single ruthenium atom on the (111) face of platinum | r2SCAN+rVV10 | minimum adatom–Pt distance at the TS of the lowest-barrier hop 2.42 angstrom | adatom z coordinate at the saddle point of the easiest hop, with the clean surface's topmost atom at z = 0 1.80 angstrom | Bader partial charge at the lowest-barrier hop's transition state 0.54 e | magnitude of the adatom's Hirshfeld magnetic moment (spin only) at the easiest hop's transition state 2.87 μB
single Pt adatom on a (1×1) Pt monolayer on Ir(111) | r2SCAN+rVV10 (remark: the added element's arrangement is assumed) | minimum adatom–Pt distance at the TS of the lowest-barrier hop 2.52 angstrom | adatom z coordinate at the saddle point of the easiest hop, with the clean surface's topmost atom at z = 0 2.04 angstrom | Bader partial charge at the lowest-barrier hop's transition state -0.08 e | magnitude of the adatom's Hirshfeld magnetic moment (spin only) at the easiest hop's transition state 0.00 μB